## SrTi₂Mn₂O₉ (Pmmn)
PBE+U results
net magnetic moment μ: 0.43 Bohr magnetons per atom